Relaxed structures from a DFT study of interstitial C near the interface of nitrided SiO2 on the polar faces of 4H-SiC

They can include metastable forms and reference structures, such as a clean host or a free molecule. Learned potentials proposed many of the starting structures, and made any amorphous part.

A periodic cell (C84H3N13O62Si122, charge +2), relaxed in r2SCAN:
284
Lattice="11.0972 0 0 -0.4268 11.089 0 -0.4669 -0.38 26.8402" pbc="T T T"
C 7.978 0.724 0.535
C 3.294 7.307 0.686
C 0.214 7.983 0.692
C 2.015 2.128 0.771
C 10.105 2.977 0.8
C 6.346 6.52 0.782
N 4.993 1.411 0.926
C 1.199 5.095 0.872
N 8.369 8.81 0.895
N 5.397 9.59 0.861
N 2.43 10.291 0.901
N 10.535 11.006 0.917
N 7.086 3.635 0.985
N 4.185 4.314 0.983
N 9.24 5.858 1.035
Si 9.708 1.166 1.319
Si 5.03 7.872 1.28
Si 1.991 8.574 1.327
Si 10.037 9.312 1.306
Si 7.097 10.029 1.259
Si 1.558 0.353 1.401
Si 6.677 1.929 1.355
Si 3.771 2.63 1.403
Si 2.936 5.545 1.439
Si 8.042 7.104 1.43
Si 4.137 10.787 1.361
Si 0.722 3.393 1.469
Si 8.756 4.173 1.458
Si 5.837 4.8 1.466
Si -0.173 6.289 1.482
C 9.674 1.161 3.218
C 6.703 1.877 3.246
C 4.992 7.793 3.197
C 1.994 8.523 3.222
C 10.121 9.263 3.215
C 7.122 10.052 3.187
C 4.132 10.755 3.245
C 1.575 0.407 3.264
C 3.708 2.616 3.28
C 0.731 3.364 3.315
C 8.822 4.114 3.316
C 5.848 4.846 3.322
C 2.874 5.588 3.301
C -0.125 6.316 3.329
C 7.974 7.084 3.297
Si 6.27 0.161 3.881
Si 3.287 0.891 3.906
Si 0.287 1.63 3.899
Si 8.397 2.376 3.901
Si 5.425 3.11 3.918
Si 2.447 3.856 3.928
Si 10.534 4.593 3.943
Si 7.548 5.354 3.939
Si 4.577 6.086 3.915
Si 1.586 6.813 3.915
Si 9.683 7.564 3.92
Si 6.693 8.321 3.87
Si 3.709 9.026 3.865
Si 0.718 9.758 3.88
Si 8.829 10.51 3.851
C 6.27 0.155 5.782
C 3.286 0.89 5.794
C 0.294 1.625 5.784
C 8.406 2.369 5.791
C 5.428 3.11 5.8
C 2.442 3.853 5.806
C 10.542 4.59 5.814
C 7.552 5.343 5.814
C 4.575 6.082 5.799
C 1.584 6.811 5.802
C 9.684 7.556 5.802
C 6.689 8.301 5.776
C 3.707 9.021 5.772
C 0.724 9.754 5.775
C 8.831 10.498 5.756
Si 1.577 0.387 6.404
Si 9.684 1.126 6.4
Si 6.702 1.874 6.424
Si 3.723 2.617 6.42
Si 0.731 3.353 6.416
Si 8.827 4.101 6.416
Si 5.847 4.841 6.43
Si 2.872 5.582 6.423
Si -0.131 6.324 6.419
Si 7.974 7.069 6.426
Si 4.99 7.801 6.423
Si 2.006 8.531 6.426
Si 10.113 9.276 6.416
Si 7.123 10.015 6.409
Si 4.138 10.744 6.417
C 1.579 0.379 8.283
C 9.685 1.118 8.277
C 6.701 1.876 8.311
C 3.728 2.617 8.296
C 0.732 3.351 8.294
C 8.822 4.103 8.286
C 5.843 4.836 8.316
C 2.873 5.577 8.299
C -0.137 6.324 8.293
C 7.976 7.06 8.316
C 4.987 7.792 8.313
C 2.002 8.526 8.323
C 10.115 9.275 8.308
C 7.122 10.009 8.303
C 4.135 10.741 8.313
Si -0.12 -0.094 8.941
Si 7.983 0.64 8.94
Si 4.994 1.377 8.946
Si 2.031 2.091 8.896
Si 10.09 2.849 8.873
Si 7.128 3.605 8.944
Si 1.162 5.108 8.898
Si 9.265 5.818 8.94
Si 8.409 8.785 8.945
Si 4.142 4.339 8.956
Si 6.269 6.559 8.951
Si 3.286 7.292 8.964
Si 0.29 8.035 8.958
Si 5.418 9.507 8.952
Si 2.427 10.247 8.961
C 10.081 2.847 10.72
C -0.113 -0.087 10.844
C 7.983 0.643 10.834
C 4.987 1.376 10.838
C 2.041 2.077 10.756
C 7.133 3.609 10.835
C 1.161 5.118 10.757
C 9.267 5.813 10.838
C 6.269 6.556 10.845
C 8.41 8.79 10.837
C 4.142 4.338 10.862
C 3.276 7.281 10.868
C 0.275 8.028 10.864
C 5.409 9.494 10.851
C 2.418 10.24 10.87
Si 0.724 3.349 11.162
Si 9.703 1.157 11.446
Si 8.859 4.078 11.448
Si 7.982 7.06 11.447
Si 1.582 0.406 11.517
Si 6.693 1.885 11.451
Si 3.697 2.612 11.476
Si 5.857 4.834 11.491
Si 2.839 5.552 11.503
Si -0.127 6.288 11.498
Si 4.979 7.763 11.507
Si 1.978 8.508 11.499
Si 10.112 9.292 11.487
Si 7.112 10.011 11.465
Si 4.133 10.738 11.474
C 0.735 3.33 12.885
C 9.723 1.177 13.339
C 6.681 1.889 13.315
C 7.993 7.061 13.307
C 7.107 10.013 13.346
C 3.685 2.615 13.38
C 8.901 4.056 13.361
C 5.9 4.836 13.401
C 2.824 5.507 13.437
C -0.129 6.255 13.444
C 4.967 7.728 13.427
C 1.966 8.491 13.379
C 10.109 9.315 13.393
C 4.133 10.718 13.36
C 1.587 0.42 13.501
Si 0.353 1.845 13.914
Si 8.402 2.368 13.933
Si 2.208 3.743 13.908
Si -0.377 4.389 13.917
Si 7.656 5.335 13.935
Si 3.68 8.99 13.944
Si 6.252 0.165 13.956
Si 3.328 0.893 14.022
Si 5.418 3.132 14.003
Si 9.671 7.583 13.961
Si 6.696 8.27 13.987
Si 8.801 10.56 13.951
Si 4.549 5.969 14.075
Si 1.563 6.738 14.091
Si 0.713 9.747 14.084
C 0.73 3.305 15.209
O 7.943 5.446 15.548
H 6.712 8.266 15.467
O 3.632 0.967 15.645
O 8.385 2.205 15.57
O 3.485 8.952 15.566
O 8.552 10.75 15.581
N 6.301 0.411 15.697
O 4.553 5.679 15.714
N 9.499 7.759 15.669
N 5.37 3.098 15.759
N 0.733 9.425 15.828
N 1.633 6.797 15.864
Si 7.924 0.765 16.193
Si 5.055 1.46 16.302
H 0.713 3.28 16.297
Si 2.133 8.436 16.303
Si 8.989 6.304 16.438
Si 5.01 4.486 16.744
O 10.366 5.434 16.692
Si -0.627 8.755 16.689
Si 0.615 6.249 17.177
O 6.14 5.126 17.725
O 0.029 7.679 17.731
O 7.934 0.884 17.771
O 3.906 3.919 17.838
O 8.243 6.739 17.774
O 2.592 8.402 17.829
O 9.697 9.671 17.774
O 4.91 1.504 17.919
Si 6.889 6.306 18.53
O 1.176 5.626 18.588
O 5.952 7.627 18.654
O 0.29 0.603 18.771
Si 4.01 2.582 18.761
O 2.537 1.965 19.018
Si 9.977 10.446 19.148
Si 7.616 0.36 19.252
O 6.026 10.314 19.263
Si 2.474 8.81 19.369
O 2.066 10.379 19.403
Si 1.714 0.705 19.543
Si 5.541 8.808 19.682
O 8.998 -0.258 19.786
O 7.451 5.763 19.946
Si 0.705 6.31 20.019
O 3.96 8.751 19.992
O 7.409 1.686 20.15
O 10.166 6.158 20.107
O 1.462 7.767 20.112
O 4.689 2.824 20.205
O -0.422 9.708 20.454
Si 8.831 5.462 20.74
O 8.966 3.832 20.867
O 1.331 0.8 21.142
O 6.268 8.425 21.063
Si 7.999 2.619 21.345
O 1.203 5.543 21.376
Si 5.203 2.551 21.702
Si 0.218 10.522 21.697
O 6.634 3.264 21.97
O 5.455 0.985 22.076
O 8.632 6.08 22.216
O 7.666 10.283 22.231
O 8.812 1.694 22.425
O 1.433 9.667 22.419
Si 6.589 9.11 22.462
O 4.043 3.003 22.731
O 10.636 -0.222 22.835
Si 9.067 0.201 23.008
Si 1.341 5.653 22.973
O 5.28 9.746 23.175
O 2.448 6.752 23.392
O 7.147 7.987 23.418
Si 5.302 0.184 23.464
Si 7.775 6.522 23.487
O 1.891 4.25 23.554
Si 2.265 9.991 23.748
O 3.686 0.154 23.754
O 6.603 5.434 23.774
O -0.002 6.052 23.768
Si 3.256 3.542 24.006
O 8.712 0.018 24.598
O 4.726 7.065 24.609
O 6.165 0.795 24.71
Si 3.154 7.309 24.719
O 2.913 8.897 24.685
O 4.298 4.477 24.816
O 8.739 6.723 24.752
Si 5.436 5.635 24.857
C 0.776 10.348 24.861
O 2.671 2.368 25.016
Si 10.164 6.117 25.09
O -0.038 2.425 25.198
O 8.248 2.374 25.316
O 0.856 0.212 25.461
Si 7.617 0.851 25.488
O 9.838 4.572 25.499
Si 1.358 1.941 25.814
Si 9.651 3.013 25.836
O 2.591 6.679 26.1
O -0.226 7.186 26.122
O 6.195 5.771 26.265
H 0.763 4.73 26.62

A periodic cell (C84H3N13O62Si122, charge +2), relaxed in r2SCAN:
284
Lattice="11.0972 0 0 -0.4268 11.089 0 -0.4669 -0.38 26.8402" pbc="T T T"
C 7.956 0.663 0.646
C 2.028 2.041 0.736
C 3.276 7.271 0.712
C 0.192 7.916 0.712
C 10.103 2.899 0.787
C 6.331 6.5 0.771
N 5 1.359 0.943
C 1.193 5.034 0.863
N 8.362 8.77 0.908
N 5.396 9.541 0.892
N 10.526 10.948 0.908
N 7.088 3.574 0.961
N 4.182 4.264 0.982
N 9.241 5.802 1.015
N 2.442 10.228 0.952
Si 5.013 7.827 1.315
Si 10.038 9.255 1.342
Si 7.076 9.954 1.333
Si 1.579 0.303 1.386
Si 9.733 1.115 1.372
Si 6.644 1.895 1.425
Si 3.751 2.575 1.398
Si 0.753 3.312 1.437
Si 8.77 4.117 1.448
Si 5.828 4.759 1.447
Si 2.929 5.495 1.438
Si 8.037 7.049 1.432
Si 1.983 8.526 1.356
Si 4.127 10.733 1.394
Si -0.169 6.227 1.495
C 9.676 1.114 3.246
C 4.986 7.753 3.221
C 1.984 8.479 3.247
C 10.119 9.221 3.236
C 7.119 10.005 3.227
C 1.569 0.36 3.266
C 6.7 1.841 3.283
C 3.707 2.575 3.281
C 0.733 3.314 3.299
C 8.824 4.066 3.308
C 5.852 4.808 3.309
C 2.872 5.545 3.302
C -0.127 6.266 3.337
C 7.974 7.038 3.298
C 4.134 10.715 3.271
Si 6.264 0.12 3.917
Si 3.28 0.853 3.919
Si 0.299 1.589 3.914
Si 8.401 2.34 3.923
Si 5.415 3.079 3.933
Si 2.444 3.814 3.932
Si 10.54 4.543 3.945
Si 7.55 5.309 3.942
Si 4.574 6.043 3.924
Si 1.584 6.769 3.93
Si 9.684 7.517 3.934
Si 6.69 8.271 3.896
Si 3.702 8.987 3.891
Si 0.719 9.72 3.901
Si 8.832 10.465 3.884
C 6.272 0.124 5.806
C 3.287 0.86 5.806
C 0.299 1.594 5.797
C 8.409 2.338 5.806
C 5.428 3.082 5.811
C 2.442 3.821 5.811
C 10.545 4.554 5.818
C 7.554 5.309 5.818
C 4.577 6.048 5.808
C 1.585 6.777 5.815
C 9.686 7.523 5.812
C 6.692 8.266 5.794
C 3.708 8.991 5.793
C 0.725 9.723 5.792
C 8.834 10.466 5.778
Si 1.581 0.357 6.422
Si 9.689 1.098 6.418
Si 6.703 1.848 6.441
Si 3.723 2.589 6.434
Si 0.734 3.323 6.431
Si 8.831 4.072 6.43
Si 5.849 4.813 6.444
Si 2.873 5.55 6.436
Si -0.129 6.29 6.431
Si 7.977 7.035 6.441
Si 4.99 7.769 6.44
Si 2.006 8.5 6.444
Si 10.117 9.244 6.435
Si 7.125 9.984 6.432
Si 4.137 10.716 6.438
C 1.587 0.358 8.299
C 9.692 1.097 8.293
C 6.707 1.855 8.326
C 3.733 2.596 8.31
C 0.739 3.329 8.307
C 8.828 4.082 8.298
C 5.849 4.815 8.33
C 2.879 5.555 8.313
C -0.131 6.3 8.305
C 7.982 7.037 8.329
C 4.992 7.77 8.329
C 2.008 8.504 8.339
C 10.122 9.252 8.324
C 7.128 9.987 8.32
C 4.14 10.72 8.331
Si 2.037 2.073 8.91
Si 10.097 2.833 8.886
Si 1.166 5.089 8.911
Si -0.112 -0.112 8.952
Si 7.988 0.623 8.952
Si 4.998 1.36 8.961
Si 7.133 3.587 8.956
Si 4.145 4.321 8.969
Si 9.27 5.799 8.951
Si 6.274 6.541 8.964
Si 3.289 7.273 8.978
Si 0.296 8.014 8.968
Si 8.415 8.765 8.957
Si 5.421 9.488 8.966
Si 2.432 10.229 8.977
C 10.094 2.837 10.735
C 7.995 0.632 10.848
C 2.051 2.068 10.773
C 1.17 5.105 10.773
C -0.099 -0.099 10.856
C 4.998 1.366 10.858
C 7.143 3.596 10.851
C 4.151 4.328 10.878
C 9.276 5.801 10.852
C 6.279 6.546 10.859
C 3.284 7.271 10.887
C 0.289 8.014 10.876
C 8.422 8.777 10.85
C 5.419 9.484 10.867
C 2.431 10.228 10.892
Si 0.739 3.334 11.176
Si 9.719 1.145 11.446
Si 1.599 0.396 11.525
Si 6.707 1.871 11.461
Si 3.711 2.601 11.487
Si 8.871 4.065 11.455
Si 5.87 4.823 11.495
Si 2.849 5.541 11.513
Si -0.117 6.275 11.505
Si 7.995 7.048 11.455
Si 4.991 7.753 11.514
Si 1.989 8.496 11.513
Si 10.131 9.277 11.483
Si 7.126 9.998 11.468
Si 4.149 10.727 11.488
C 0.745 3.333 12.902
C 9.74 1.174 13.342
C 6.697 1.886 13.338
C 8.007 7.063 13.323
C 3.701 2.619 13.403
C 8.91 4.057 13.378
C 5.912 4.84 13.411
C 4.975 7.731 13.441
C 1.972 8.493 13.406
C 10.134 9.31 13.39
C 7.127 10.01 13.358
C 4.155 10.718 13.386
C 1.608 0.425 13.528
C 2.831 5.511 13.458
C -0.125 6.257 13.464
Si 0.369 1.845 13.924
Si 8.426 2.364 13.932
Si 2.221 3.744 13.92
Si -0.367 4.388 13.922
Si 7.668 5.336 13.941
Si 8.835 10.547 13.921
Si 6.28 0.16 13.969
Si 3.355 0.896 14.039
Si 5.438 3.139 14.003
Si 9.686 7.591 13.968
Si 6.708 8.267 13.991
Si 3.691 8.991 13.957
Si 4.56 5.974 14.07
Si 1.565 6.738 14.102
Si 0.725 9.76 14.097
C 0.736 3.311 15.226
H 6.722 8.267 15.474
O 8.444 2.185 15.582
O 7.947 5.463 15.565
O 3.478 8.969 15.584
O 8.636 10.706 15.569
N 6.37 0.41 15.738
O 3.697 0.979 15.667
O 4.573 5.703 15.719
N 9.507 7.802 15.688
N 5.423 3.123 15.775
N 1.602 6.816 15.886
N 0.722 9.468 15.872
Si 8.016 0.728 16.157
Si 5.119 1.483 16.303
H 0.717 3.291 16.315
Si 2.125 8.445 16.308
Si 8.975 6.349 16.441
Si 5.043 4.52 16.739
Si 10.442 8.818 16.723
O 10.337 5.485 16.768
Si 0.589 6.309 17.212
O 8.204 6.843 17.75
O 8.216 0.742 17.752
O 3.951 3.953 17.846
O 6.129 5.21 17.757
O 0.018 7.756 17.767
O 2.637 8.326 17.829
O 4.987 1.537 17.934
O 9.653 9.71 17.907
Si 6.83 6.462 18.484
O 5.878 7.783 18.563
Si 4.007 2.594 18.72
O 1.131 5.72 18.652
O 2.51 1.987 18.81
O 0.221 0.737 18.851
Si 7.566 0.518 19.164
O 1.988 10.406 19.173
Si 10.018 10.526 19.218
Si 2.48 8.868 19.315
O 6.081 10.421 19.26
Si 1.745 0.756 19.45
Si 5.527 8.918 19.649
O 7.258 1.933 19.833
O 7.357 6.113 19.972
O 3.957 8.946 19.985
O 9.016 0.025 20.058
O 10.114 6.439 20.123
Si 0.669 6.462 20.051
O 1.481 7.893 20.147
O 4.507 2.735 20.245
O 8.83 4.089 20.517
O -0.384 9.817 20.517
Si 8.763 5.721 20.668
Si 7.821 2.94 20.999
O 6.334 8.55 20.997
O 1.569 0.822 21.079
O 1.107 5.691 21.413
Si 5.112 2.637 21.728
O 6.501 3.495 21.739
Si 0.298 10.695 21.749
Si 9.05 0.405 21.794
O 8.676 1.938 21.956
O 5.554 1.126 22.176
O 8.575 6.079 22.227
Si 6.573 9.187 22.436
O 7.53 10.502 22.351
O 10.478 0.176 22.466
O 4.036 3.106 22.805
O 1.209 9.937 22.826
Si 1.256 5.758 23.017
O 5.212 9.739 23.083
O 7.314 8.14 23.363
Si 5.289 0.176 23.455
O 1.855 4.348 23.508
Si 7.718 6.58 23.479
O 2.28 6.924 23.469
O 6.387 5.686 23.673
O 3.736 0.238 23.808
O -0.131 6.014 23.793
Si 3.197 3.668 24.058
Si 2.055 10.372 24.16
O 6.247 0.584 24.745
O 4.574 7.319 24.651
O 4.19 4.695 24.806
Si 5.287 5.873 24.84
O 8.617 6.577 24.801
Si 2.977 7.521 24.791
O 2.604 9.074 24.905
O 8.316 10.382 25.047
O 1.536 0.143 25.129
O 2.693 2.532 25.09
Si 10.063 5.978 25.133
C 9.232 9.697 25.107
O 8.45 1.958 25.197
O 0.017 2.178 25.207
O 9.783 4.379 25.424
Si 7.484 0.788 25.72
Si 1.475 1.659 25.715
Si 9.755 2.811 25.81
O 2.525 6.718 26.128
O 6.125 5.893 26.211
O -0.322 7.056 26.154
H 0.769 4.671 26.61

A periodic cell (C84H3N13O62Si122, charge +2), relaxed in r2SCAN:
284
Lattice="11.0972 0 0 -0.4268 11.089 0 -0.4669 -0.38 26.8402" pbc="T T T"
C 7.998 0.726 0.54
C 2.042 2.072 0.726
C 3.32 7.312 0.683
C 0.224 7.961 0.698
C 10.152 2.946 0.806
C 6.361 6.532 0.751
N 5.019 1.387 0.927
C 1.243 5.071 0.875
N 8.395 8.796 0.88
N 5.425 9.576 0.862
N 2.467 10.258 0.939
N 10.558 10.979 0.9
N 7.114 3.617 0.966
N 4.213 4.293 0.972
N 9.274 5.83 0.994
Si 9.747 1.144 1.312
Si 5.05 7.869 1.293
Si 2.017 8.563 1.329
Si 10.063 9.301 1.306
Si 7.12 10.019 1.25
Si 1.593 0.332 1.364
Si 6.692 1.915 1.361
Si 3.774 2.599 1.368
Si 0.787 3.344 1.438
Si 8.796 4.143 1.433
Si 5.861 4.785 1.431
Si 2.971 5.529 1.423
Si 8.071 7.084 1.403
Si 4.155 10.768 1.363
Si -0.137 6.257 1.474
C 9.698 1.141 3.215
C 6.725 1.865 3.247
C 5.012 7.782 3.203
C 2.009 8.502 3.227
C 10.14 9.246 3.215
C 7.146 10.038 3.182
C 1.594 0.384 3.252
C 3.729 2.6 3.263
C 0.762 3.342 3.3
C 8.848 4.096 3.299
C 5.873 4.838 3.299
C 2.903 5.576 3.293
C -0.103 6.294 3.321
C 7.998 7.063 3.276
C 4.158 10.74 3.25
Si 8.852 10.495 3.848
Si 6.291 0.147 3.879
Si 3.302 0.877 3.893
Si 0.315 1.611 3.888
Si 8.422 2.36 3.892
Si 5.441 3.099 3.901
Si 2.471 3.839 3.915
Si 10.562 4.567 3.927
Si 7.573 5.335 3.922
Si 4.601 6.071 3.907
Si 1.608 6.794 3.909
Si 9.706 7.545 3.909
Si 6.717 8.306 3.86
Si 3.725 9.014 3.866
Si 0.737 9.745 3.875
C 6.29 0.14 5.782
C 3.304 0.876 5.789
C 0.314 1.609 5.78
C 8.426 2.354 5.785
C 5.446 3.097 5.79
C 2.462 3.838 5.799
C 10.562 4.572 5.805
C 7.571 5.327 5.804
C 4.595 6.066 5.795
C 1.602 6.793 5.8
C 9.702 7.539 5.795
C 6.71 8.285 5.77
C 3.724 9.006 5.774
C 0.741 9.737 5.774
C 8.85 10.482 5.755
Si 1.596 0.371 6.4
Si 9.704 1.111 6.395
Si 6.721 1.861 6.417
Si 3.742 2.602 6.413
Si 0.751 3.336 6.41
Si 8.848 4.085 6.409
Si 5.867 4.825 6.423
Si 2.891 5.565 6.418
Si -0.113 6.304 6.414
Si 7.993 7.051 6.42
Si 5.009 7.785 6.418
Si 2.022 8.514 6.424
Si 10.131 9.259 6.412
Si 7.143 9.999 6.407
Si 4.155 10.73 6.413
C 1.593 0.365 8.283
C 9.699 1.105 8.276
C 6.715 1.863 8.308
C 3.742 2.604 8.294
C 0.746 3.338 8.293
C 8.837 4.09 8.283
C 5.858 4.822 8.313
C 2.888 5.563 8.298
C -0.123 6.309 8.292
C 7.99 7.045 8.314
C 5.002 7.778 8.312
C 2.015 8.512 8.324
C 10.128 9.26 8.308
C 7.136 9.995 8.303
C 4.149 10.727 8.312
Si -0.106 -0.108 8.941
Si 7.997 0.627 8.939
Si 5.008 1.363 8.945
Si 2.046 2.077 8.895
Si 10.105 2.836 8.873
Si 7.143 3.591 8.942
Si 1.177 5.094 8.899
Si 9.279 5.803 8.94
Si 8.423 8.77 8.946
Si 4.157 4.325 8.954
Si 6.283 6.545 8.951
Si 3.3 7.277 8.963
Si 0.303 8.02 8.958
Si 5.431 9.493 8.952
Si 2.441 10.233 8.96
C 10.09 2.836 10.723
C -0.105 -0.1 10.846
C 7.993 0.632 10.835
C 4.997 1.363 10.839
C 2.05 2.065 10.757
C 7.144 3.596 10.836
C 1.172 5.106 10.761
C 9.276 5.8 10.841
C 6.28 6.543 10.846
C 8.419 8.777 10.839
C 4.153 4.326 10.863
C 3.286 7.269 10.871
C 0.284 8.015 10.866
C 5.418 9.482 10.852
C 2.427 10.227 10.871
Si 0.734 3.337 11.166
Si 9.711 1.145 11.449
Si 1.59 0.393 11.517
Si 6.702 1.874 11.453
Si 3.707 2.6 11.477
Si 8.868 4.067 11.453
Si 5.867 4.822 11.493
Si 2.85 5.54 11.507
Si -0.12 6.276 11.503
Si 7.991 7.047 11.452
Si 4.989 7.751 11.509
Si 1.986 8.495 11.501
Si 10.119 9.278 11.491
Si 7.121 10 11.466
Si 4.141 10.725 11.475
C 0.74 3.322 12.89
C 9.729 1.166 13.344
C 6.687 1.879 13.319
C 7.997 7.052 13.316
C 3.692 2.605 13.383
C 8.904 4.048 13.372
C 5.906 4.825 13.404
C 2.834 5.496 13.447
C 4.972 7.719 13.429
C 1.969 8.477 13.384
C 10.112 9.302 13.399
C 7.112 10.005 13.35
C 4.137 10.705 13.363
C 1.592 0.408 13.505
C -0.128 6.246 13.455
Si 0.358 1.835 13.918
Si 8.408 2.357 13.938
Si 2.215 3.731 13.913
Si -0.372 4.378 13.922
Si 7.658 5.326 13.945
Si 3.684 8.977 13.948
Si 6.253 0.156 13.958
Si 3.332 0.882 14.022
Si 5.424 3.123 14.008
Si 9.67 7.574 13.981
Si 6.7 8.262 13.99
Si 8.806 10.549 13.956
Si 4.561 5.961 14.083
Si 1.565 6.723 14.095
Si 0.715 9.735 14.087
C 0.736 3.295 15.214
H 6.71 8.262 15.47
O 3.633 0.962 15.645
O 8.391 2.189 15.576
O 7.919 5.448 15.564
O 3.483 8.928 15.572
O 8.557 10.732 15.589
N 6.297 0.404 15.7
O 4.595 5.687 15.728
N 9.48 7.761 15.695
N 5.38 3.096 15.768
N 0.728 9.407 15.832
N 1.623 6.775 15.87
Si 7.923 0.749 16.189
Si 5.052 1.458 16.308
H 0.72 3.267 16.303
Si 2.125 8.416 16.299
Si 8.958 6.307 16.464
O 10.333 5.427 16.717
Si -0.629 8.755 16.714
Si 5.015 4.481 16.759
Si 0.598 6.23 17.18
O 0.011 7.653 17.736
O 7.914 0.85 17.77
O 3.864 3.926 17.806
O 6.121 5.095 17.805
O 8.192 6.726 17.805
O 2.567 8.383 17.831
O 9.762 9.671 17.839
O 4.874 1.517 17.924
O 1.158 5.623 18.605
Si 6.864 6.287 18.605
Si 3.915 2.582 18.723
O 5.882 7.561 18.807
O 0.15 0.677 18.883
O 2.433 1.964 18.897
Si 7.53 0.265 19.207
O 5.924 10.238 19.189
Si 9.937 10.445 19.239
Si 2.362 8.842 19.348
O 1.942 10.401 19.323
Si 1.632 0.743 19.546
Si 5.406 8.794 19.725
O 8.455 10.701 19.767
Si 0.682 6.322 20.023
O 3.829 8.768 20.014
O 7.208 1.536 20.136
O 7.463 5.849 20.056
O 10.144 6.081 20.144
O 1.335 7.822 20.093
O 4.481 2.817 20.212
O 8.845 3.632 20.349
Si 8.851 5.235 20.625
O -0.45 9.818 20.6
Si 7.829 2.633 21.143
O 1.393 0.869 21.162
O 6.045 8.582 21.211
O 1.218 5.639 21.399
Si 5.07 2.714 21.699
O 6.526 3.444 21.707
Si 0.159 10.707 21.837
O 7.497 10.587 22.111
O 5.403 1.206 22.218
O 8.732 5.232 22.272
O 8.609 1.948 22.403
Si 6.368 9.525 22.439
O 10.453 0.104 22.758
O 3.987 3.264 22.756
O 8.005 7.578 22.83
O 1.192 9.944 22.831
Si 8.917 0.466 22.966
Si 1.304 5.832 22.995
O 5.161 9.998 23.34
Si 7.935 5.907 23.446
O 2.351 6.985 23.418
C 7.368 8.347 23.517
Si 5.164 0.451 23.621
O 1.81 4.443 23.619
O 6.398 5.572 23.642
O -0.099 6.207 23.72
O 3.595 0.394 23.857
Si 3.162 3.708 24.068
Si 2.01 10.402 24.16
O 8.504 0.088 24.504
O 4.653 7.312 24.542
Si 3.057 7.58 24.736
O 4.19 4.696 24.844
Si 5.303 5.852 24.826
O 8.644 6.254 24.814
O 6.062 1.031 24.852
O 2.699 9.132 24.858
O 2.622 2.554 25.066
Si 10.217 6.01 25.126
O 1.496 0.101 25.196
O -0.065 2.08 25.204
O 8.291 2.428 25.34
Si 7.56 0.951 25.53
O 10.162 4.426 25.464
Si 1.426 1.643 25.7
Si 9.78 2.894 25.837
O 2.611 6.78 26.086
O -0.311 7.177 26.114
O 6.148 5.926 26.185
H 0.833 4.679 26.627
